At the PBEsol level, Rb<sub>2</sub>GeS<sub>3</sub> (#12) (ε<sub>biax</sub> = +4.5% in the (001) plane, all other strains zero) shows an avg. NN distance r<sub>NN</sub> of 2.590 angstrom, a shortest Ge–neighbor distance in the first coordination shell of 2.178 angstrom and a longest Ge bond length in the first coordination shell of 2.308 angstrom.

At the PBEsol level, W3MoO12 (P4mm) (at 12 GPa) (remark: doubtful) shows an avg. NN distance r<sub>NN</sub> of 1.797 angstrom and a shortest Mo–neighbor distance in the first coordination shell of 1.700 angstrom.

At the PBEsol level, Pb<sub>2</sub>ZrSnO<sub>6</sub> (#123) (at the lattice parameters of Ba<sub>2</sub>ZrSnO<sub>6</sub>) shows an avg. NN distance r<sub>NN</sub> of 2.239 angstrom and a mean distance d<sub>avg</sub> of the 12 nearest atoms from the Pb site of 2.944 angstrom.

At the PBEsol level, Na<sub>3</sub>Fe<sub>3</sub>PtO<sub>8</sub> (#166) (at the lattice parameters of Na<sub>3</sub>Fe<sub>3</sub>NiO<sub>8</sub>) shows an avg. NN distance r<sub>NN</sub> of 2.005 angstrom and a mean distance d<sub>avg</sub> of the 6 nearest atoms from the Pt site of 2.002 angstrom.